Simulation summary

r²SCAN+SOC run on LaRhBN (001) in #129, 7.5 Å film finished: theoretical VBM–CBM gap = 0.0 eV
HSE06 run on Cu6SbAsSe8 in Amm2 finished: density of electronic states g(E) within roughly 0.4 eV on either side of the Fermi level = 0.335 states/eV per atom
r²SCAN+rVV10 run on MgScAu4Al2 in R-3m finished: density of electronic states g(E) within roughly 0.4 eV on either side of the Fermi level = 0.372 states/eV per atom
r²SCAN+D3(BJ) run on 4Hb-tantalum disulphide, Br_S center (site 1 of 2), 1 in 24 finished: substitution energy = 0.3 eV
HSE06 run on Zr4PtCu, (100)-oriented slab, about 10 Å thick finished: density of electronic states g(E) within roughly 0.2 eV on either side of the Fermi level = 0.874 states/eV per atom
HSE06 run on MoWPt4Ni3 in Cm (remark: doubtful: it includes the strain energy of another functional's geometry) finished: energy relative to the composition-weighted average of W2Pt4Ni3 and Mo2Pt4Ni3 in their C2/m forms = -0.345 meV per atom
LDA run on VRh5, (010)-oriented slab, about 11 Å thick, with Pd for the outermost Rh finished: work function Φ = 5.1 eV
r²SCAN run on ordered Ni3In0.5Ga0.5 in #123 finished: density of electronic states g(E) within roughly 0.4 eV on either side of the Fermi level = 0.711 states/eV per atom, spin polarisation in the vicinity of the Fermi level = -48.83 %, max. atomic spin moment ms = 0.438 Bohr magnetons
PBEsol run on Sr3Ga2As4 in #12 finished: cell volume per atom = 26 Å³ per atom
LDA run on ThCuAsO (100) in #129, 7.9 Å film finished: density of electronic states g(E) within roughly 0.2 eV on either side of the Fermi level = 0.308 states/eV per atom
GAM run on Zr2Sn in I4/mmm (remark: doubtful: the average over energy may be far from the value at the Fermi level itself, and can even change the other way) finished: density of electronic states g(E) within roughly 0.4 eV on either side of the Fermi level = 0.852 states/eV per atom
HSE06 run on ZnIn2Se2S2 in #35 finished: theoretical VBM–CBM gap = 2.0 eV
HSEsol run on MnS2, Fe substituting for Mn in a sheet, 8.33% Fe (remark: doubtful: the k-mesh, or the interpolation on it, may be too coarse) finished: IP = 6.1 eV
r²SCAN run on Zn2Cr3O8 (100) in #12, 14.2 Å film finished: average nearest-neighbour interatomic distance = 1.859 Å, slab thickness between the outermost nuclei = 12.29 Å, minimum nearest-neighbour distance = 1.809 Å
GLLB-SC run on MgN6 (magnesium diazide) in #70 finished: theoretical VBM–CBM gap = 6.7 eV
vdW-DF-C09 run on ordered BaSe0.75Te0.25 in #139 finished: single-crystal elastic constant C44 = 13.51 GPa, Poisson's ratio νH in the Hill approximation = 0.265, isotropic aggregate VP = 3.678 km s⁻¹, transverse sound velocity vt of the polycrystalline aggregate = 2.081 km s⁻¹, Debye temperature ΘD from the average sound velocity = 206.6 K
HSE06 run on Y3Ge2Si2 in C2/m, (001) surface, 13.4 Å film finished: theoretical VBM–CBM gap = 0.0 eV
HSE06 run on Cd4FeOSe4 (100) in #82, 18.1 Å film finished: max. atomic spin moment ms = 3.549 Bohr magnetons
r²SCAN run on Y2Pt3Cu in P63/mmc, (10-10) surface, 4.7 Å film finished: work function Φ = 3.6 eV
HISS run on IrSn2, (311)-oriented slab, about 8 Å thick, with Ga for the outermost Sn finished: work function Φ = 4.7 eV
PBEsol run on Bi2Ge3O9 in #176, Cd_Bi center, 1 in 4 (remark: doubtful: the moment doesn't fit the electron count, so bands are partly filled on this k-mesh) finished: total spin magnetic moment of the cell = 0.778 Bohr magnetons, max. atomic spin moment ms = 0.118 Bohr magnetons
MACE-MPA-0 (machine-learned potential) run on Ti2CrTa3C6 in #12, neutral Cr_Ta center (site 1 of 2), 24-atom cell, from the pure elements finished: formation energy E_f = 1.6 eV
rVV10 run on VMo2NbSe8 in #187 (remark: doubtful) finished: density of electronic states g(E) within roughly 0.4 eV on either side of the Fermi level = 0.360 states/eV per atom, spin polarisation in the vicinity of the Fermi level = -12.07 %
OFR2 run on Ti8C3N4 in C2/m, neutral Ti vacancy (next to 3 C and 2 N), 30-atom cell finished: density of electronic states g(E) within roughly 0.4 eV on either side of the Fermi level = 0.322 states/eV per atom
PBEsol run on Ta2MoGe2Si4 (001) in #5, 19.8 Å film finished: surface energy per unit area = 2.1 J m-2
PBEsol+SOC run on MnFe5 in #191 finished: density of electronic states g(E) within roughly 0.4 eV on either side of the Fermi level = 1.506 states/eV per atom
r²SCAN run on MgCdZnS3 in Cm, neutral H interstitial, 36-atom cell finished: total spin magnetic moment of the cell = 1 Bohr magnetons, max. atomic spin moment ms = 0.164 Bohr magnetons
HSE06 run on BaGdO3 in R-3c, neutral Gd vacancy, 30-atom cell finished: spin polarisation in the vicinity of the Fermi level = 99.76 %, total spin magnetic moment of the cell = 26 Bohr magnetons, max. atomic spin moment ms = 6.804 Bohr magnetons
LDA run on H2FePO5 in #15 (remark: not the ground state) finished: max. atomic spin moment ms = 4.168 Bohr magnetons
PBEsol run on MnP-type PdSi in Pnma, Zn substituting for Pd, 1 in 16 finished: substitution energy = 2.1 eV
r²SCAN+D3(BJ) run on YAlGeO5 in #55, N_O center (next to 2 Ge), 1 in 20 finished: substitution energy = 5.3 eV
PBEsol run on Y4GeBiSe2 in #10, Pb_Bi center, 1 in 4 finished: substitution energy = 0.8 eV